{"compound": "orthorhombic YTa₆O₁₂", "space_group": "Imm2", "method": "r2SCAN meta-GGA", "bulk modulus [GPa]": 202}
{"compound": "rhombohedral MgZn₃GaAsSe₄", "space_group": "R3m", "method": "r2SCAN meta-GGA", "bulk modulus [GPa]": 62}
{"compound": "Tl2Ag2HgZn3As4Se12", "space_group": "P1", "method": "r2SCAN meta-GGA", "bulk modulus [GPa]": 21}
{"compound": "cubic PtAsSe", "space_group": "P2₁3", "method": "r2SCAN+rVV10", "bulk modulus [GPa]": 132}